{"compound": "Ra₂BaSr₃Se₆ (radium barium strontium selenide)", "space_group": "Cm", "method": "PET-MAD-S 1.6 (machine-learned potential)", "transverse speed of sound in a polycrystal [km/s]": 2.139, "elastic Debye temperature [K]": 216.5}
{"compound": "Sc₆In₃P₂N", "space_group": "C2/m", "method": "PET-OMat-S (machine-learned potential)", "transverse speed of sound in a polycrystal [km/s]": 3.032, "elastic Debye temperature [K]": 365.9}
{"compound": "La₄Y₄BiSb₃ (lanthanum yttrium bismuth antimonide)", "space_group": "I4mm", "method": "PET-MAD-S 1.6 (machine-learned potential)", "transverse speed of sound in a polycrystal [km/s]": 2.022, "elastic Debye temperature [K]": 212.5}
{"compound": "CuAgGa₂O₄ (copper silver gallium oxide)", "space_group": "P2/m", "method": "PET-OMAD-S (machine-learned potential)", "transverse speed of sound in a polycrystal [km/s]": 2.666, "elastic Debye temperature [K]": 396.7}
{"compound": "CaAsPN₄", "space_group": "Cc", "method": "PET-OMat-S (machine-learned potential)", "transverse speed of sound in a polycrystal [km/s]": 3.445, "elastic Debye temperature [K]": 482.8}
{"compound": "In2GaAl2N5", "space_group": "R3m", "method": "DFT-PBEsol", "transverse speed of sound in a polycrystal [km/s]": 3.756, "elastic Debye temperature [K]": 536.6}
{"compound": "Ta₄TiCN₄", "space_group": "P3m1", "method": "DFT-PBEsol", "transverse speed of sound in a polycrystal [km/s]": 3.917, "elastic Debye temperature [K]": 589.2}
{"compound": "ZrTi3Zn2N2", "space_group": "Pm", "method": "PET-OMat-S (machine-learned potential)", "transverse speed of sound in a polycrystal [km/s]": 3.599, "elastic Debye temperature [K]": 493.5}
{"compound": "intermetallic Ca₂La₄Co₃Ni", "space_group": "Cm", "method": "MACE-MPA-0 (machine-learned potential)", "remark": "doubtful: it relaxed to a cell whose proportions differ from the given one's by over 8%", "transverse speed of sound in a polycrystal [km/s]": 1.553, "elastic Debye temperature [K]": 173.3}
{"compound": "InGa₂Al₂N₅ (indium gallium aluminum nitride)", "space_group": "R3m", "method": "DFT-PBEsol", "transverse speed of sound in a polycrystal [km/s]": 4.152, "elastic Debye temperature [K]": 605.2}
{"compound": "MgCdPbSiPAs₃", "space_group": "P1", "method": "SevenNet-0 (machine-learned potential)", "transverse speed of sound in a polycrystal [km/s]": 1.466, "elastic Debye temperature [K]": 164.4}
{"compound": "Li2Mg2InGaO6", "space_group": "C2", "method": "SevenNet-l3i5 (machine-learned potential)", "transverse speed of sound in a polycrystal [km/s]": 4.142, "elastic Debye temperature [K]": 637.6}
{"compound": "Cu2InBTeSe3", "space_group": "P1", "method": "PET-MAD-S 1.6 (machine-learned potential)", "transverse speed of sound in a polycrystal [km/s]": 2.253, "elastic Debye temperature [K]": 268.2}
{"compound": "BaAs₂P", "space_group": "C2/m", "method": "DFT-r2SCAN", "transverse speed of sound in a polycrystal [km/s]": 2.186, "elastic Debye temperature [K]": 240.8}
{"compound": "Y₂Zr₂PbSb (yttrium zirconium lead antimonide)", "space_group": "Imma", "method": "PET-MAD-S 1.6 (machine-learned potential)", "transverse speed of sound in a polycrystal [km/s]": 2.205, "elastic Debye temperature [K]": 245.5}
{"compound": "EuSnSeTe", "space_group": "R3̄m", "method": "DFT-r2SCAN", "transverse speed of sound in a polycrystal [km/s]": 1.992, "elastic Debye temperature [K]": 209.4}